Calculated properties

Calculations on Ga₃ZnNb₁₂ (Pmmm) with r²SCAN yield a ⟨q_Bader⟩(Nb) of 0.29 e, a ⟨q_Bader⟩(Zn) of -0.75 e and a ⟨q_Bader⟩(Ga) of -0.89 e.

With r²SCAN+U, we obtain for CuCo₂As₂O₈ (P1̄) a shear modulus of 38.0 GPa, an elastic modulus of 98.6 GPa, a Poisson coefficient of 0.30, a theoretical density of 4.87 g/cc, a bulk modulus of 70.7 GPa and a universal anisotropy factor AU of 1.5.